Calculations on Mo in place of one Ru atom in the top plane of the Al/Ru-terminated RuAl(110) surface with rev-vdW-DF2 (remark: this method missed its lab check on pure metals) yield a substitution energy (Mo taken from solid Mo, Ru returned to solid Ru) of 0.63 eV and a segregation energy (from the like site 4.2 Å deep, negative if this site is favored) of -0.46 eV. Calculations on a Cd–O defect pair ($\mathrm{Cd_{Ga}}$–$\mathrm{O_{P}}$) in Ga1 P1 (charge -1, spin 1/2, about C3v symmetry, nucleus: P with 4 Ga at 2.36 to 2.40 Å, 2.4 Å from the atom with the most spin, mean of 6 alike) with DD-PBE0 on HSE06 geometries (remark: this charge is never the stable one; probably depends on the cell's size; the isotropic part lacks core polarization) yield an isotropic ³¹P hyperfine coupling a of 55.0 MHz and an axial ³¹P hyperfine coupling b (A∥ = a + 2b) of 4.59 MHz. Calculations on Ge-site Mg ($\mathrm{Mg_{Ge}}$) in triclinic ordered GeSe$_{0.75}$S$_{0.25}$ (P-1, no. 2) (ordered alloy, host site 2i (neighbors: 1 × S, 2 × Se, ⟨d⟩ = 2.53 Å)) with HSE06 yield a distance from the Mg atom to its nearest neighbour, S (charge 0) of 2.46 Å and a displacement of the Mg atom from the lattice site (charge 0) of 0.16 Å. Calculations on the reaction Ir(C2H4)2(Cp)* + O* → Ir(C2H4)2* + cyclo[CH(O)CHCHCHCH]* on Ir(211) with RPBE//rev-vdW-DF2 (remark: this method puts whole depositions too far uphill; an adsorbate's ring lies on the surface, and has nearly left its metal) yield a reaction energy (each species adsorbed separately) of -0.11 eV. Calculations on V_O–S complex near the a-Al$_{2}$O$_{3}$/a-SiO$_{2}$ interface (0.6 Å from interface 1 on the amorphous Al$_{2}$O$_{3}$ side) with HSE06 (remark: one site in one model; not checked against measurements) yield a passivation reaction energy (negative if exothermic) exchanging atoms with orthorhombic S8 (Fermi level at mid-gap of amorphous Al2O3) of -1.27 eV and a passivation reaction energy (negative if exothermic) from H2S, releasing H2 (Fermi level at mid-gap of amorphous Al2O3) of -0.85 eV. Calculations on outward O diffusion at TaSi$_{2}$(10-12) (Si-terminated) (most weakly bound atom of a 4.9 atoms/nm² O adlayer (5 per cell), the rest remaining adsorbed, from its most stable site at a depth of 2.15–4.3 Å to its most stable subsurface site within 2.15 Å of the surface) with RPBE on rescaled rev-vdW-DF2 geometries (remark: not checked against measurements; not the effective barrier, as the route passes a lower minimum that would trap the atom) yield an energy of the saddle point relative to the starting site (without zero-point energy) of 0.26 eV. With rev-vdW-DF2, we obtain for an ordered monolayer of the phosphonic acid C10H6F17O3P (R-PO(OH)2 → RPO3* + H2, R = 1H,1H,2H,2H-perfluorodecyl) on clean aluminum (111) surface (1-molecule cell, 3.63 molecules/nm²) (remark: this kind of calculation missed its lab check; such tilts were far too large) a tilt of the tails from the surface normal of 32 degrees. With r2SCAN + one-dimensional multiphonon theory with HSE06 coupling, we obtain for Tc on Zr's site in monoclinic ZrO2 (P21/c) (net spin 2 μB at charge +1 and 3 μB at charge 0) (remark: the host also self-traps holes; from an extrapolated curve; depends on where the coupling is taken; such values missed their lab check badly, and real capture can be far faster) a direct multiphonon capture cross-section at 300 K (hole capture at charge 0) of 9.1e-16 cm².